Calculated properties

[transition-state theory on rev-vdW-DF2//r²SCAN+rVV10] OH-covered a-SiO2 with 4.1 OH nm⁻², reaction O-H* + O-PCl2* → (O)2PCl* + HCl (later ligand exchange; following O-H* + PCl3 → O-PCl2* + HCl; the grafted P is bonded to one O of the surface), 1.45 nm² cell (remark: r2SCAN+rVV10 missed its lab check on barriers; one patch of a glass that a learned potential made): log10 of the rate constant of crossing the barrier in s⁻¹ (100 °C) = -1.3, log10 of the rate constant of crossing the barrier in s⁻¹ (200 °C) = 1.5, log10 of the rate constant of crossing the barrier in s⁻¹ (300 °C) = 3.4, log10 of the rate constant of crossing the barrier in s⁻¹ (400 °C) = 4.7
[r²SCAN] potassium tantalum oxide (KTaO3) in Pm-3m, cubic perovskite structure, in tension along [100], other stresses relaxed: Young's modulus (at small strain) = 442 GPa